Compound & Symmetry & Case & Theory & Remark & Result & expt. \\
\hline
tetragonal TlInTe$_{2}$ & I4/mcm & (101)-oriented surface, 10.9 Å thick film & PBEsol & - & ionization potential (IP) 4.71 eV & - \\
L12 VPt$_{3}$ & - & Fe replacing vanadium ($\mathrm{Fe_{V}}$), 1 of 8 replaced & PBE & - & a-axis length 3.917 Å; average distance from the dopant site to its 12 nearest neighbors 2.781 Å; change in cell volume per atom -0.142 % & - \\
MgGaAlSe$_{4}$ & I$\bar{4}$ & neutral Ga antisite on the Al site ($\mathrm{Ga_{Al}}$), cell size N$_{atoms}$ = 35 & PBEsol & - & average nearest-neighbor outward relaxation at the defect site 0.018 Å; greatest distance moved by any host atom 0.029 Å & - \\
SnSi$_{2}$Ge$_{3}$ & Imm2 & (010)-oriented surface, 18.2 Å film with H-terminated surfaces & GLLB-SC & - & computed bandgap energy 0.87 eV & - \\
HfZr$_{2}$S$_{6}$ & C2/m & - & optB86b-vdW & - & computed bandgap energy 0.68 eV & - \\
Fe$_{3}$Co$_{2}$Ni & P4/mmm & (110)-oriented surface, 6.1 Å thick film & PBEsol & doubtful: it includes the strain energy of another functional's geometry & surface formation energy 2.68 J/m^2 & - \\
ordered Sb$_{2}$Se$_{1.5}$Te$_{1.5}$ & P2/m & - & LDA & - & computed bandgap energy 0.00 eV & Sb2Se1.5Te1.5 (alloy): optical gap 0.09 eV (optical properties) \\
TaPtSi$_{2}$ & Pmn2$_{1}$ & - & PBE & - & electronic density of states near the Fermi level (within about 0.2 eV) 0.649 states/eV per atom & - \\
Sn$_{4}$Si$_{3}$Ge$_{5}$ & Cm & - & LDA & doubtful: it includes the strain energy of another functional's geometry & ΔE$_{mix}$ vs. Cm SnSi$_{2}$ and Cm SnGe$_{2}$ 2.776 meV per atom & - \\
ZnSiSb$_{2}$ & R3m & Ag replacing Zn ($\mathrm{Ag_{Zn}}$), 1 of 7 replaced & optB88-vdW & doubtful: it includes the strain energy of another functional's geometry & ΔE$_{sub}$ 0.80 eV & - \\
MgMnS2 & Cm & (010) surface, 7.3 Å film & PBE & not the ground state & ionization potential (IP) 5.05 eV & - \\
Sc$_{2}$Co & I4/mcm & (101)-oriented surface, 6.3 Å thick film & PBE & - & surface formation energy 1.32 J/m^2 & - \\
Zr2NbN3 & P-3m1 & (10-10) surface, 8.3 Å film & PBEsol & - & average nearest-neighbor distance ⟨d$_{NN}$⟩ 2.115 Å; slab thickness between the outermost nuclei 6.981 Å; shortest nearest-neighbor distance 1.955 Å & - \\
YCl & R$\bar{3}$m & - & PBE+D3(BJ) & - & average volume per atom 27.4 Å^3/atom & - \\
D019 Mg$_{0.25}$Cd$_{0.75}$ & - & (0001)-oriented surface, 7.5 Å thick film & PBEsol & - & computed bandgap energy 0.00 eV & bulk MgCd3 (DO_19, P63/mmc): band gap 0 eV (a metal, no gap) \\
ScSbSe$_{2}$S & - & isolated sheet & PBE & doubtful & ionization potential (IP) 4.95 eV & - \\